{"compound": "Pb₂FeNbO₆", "space_group": "Fm-3m", "system": "no spin", "method": "PBEsol+U", "remark": "doubtful", "density of states within about 0.4 eV of the Fermi level [states/eV per atom]": 0.402}
{"compound": "MnAl", "space_group": "Pm-3m", "method": "DFT (PBE)", "remark": "not the ground state; doubtful", "density of states within about 0.4 eV of the Fermi level [states/eV per atom]": 1.708}
{"compound": "CuRh2Se4", "space_group": "Fd-3m", "system": "+1.6% biaxial strain in the (001) plane, other dimensions held", "method": "DFT (PBEsol)", "density of states within about 0.4 eV of the Fermi level [states/eV per atom]": 0.458, "energy relative to the unstrained cell [meV/atom]": 6.640, "mean in-plane stress, positive in tension [GPa]": 3.401}
{"compound": "Co₂Ni₃Si₁₀", "space_group": "R-3m", "system": "+1.5% uniaxial strain along [0001]", "method": "DFT (r2SCAN)", "density of states within about 0.4 eV of the Fermi level [states/eV per atom]": 0.161}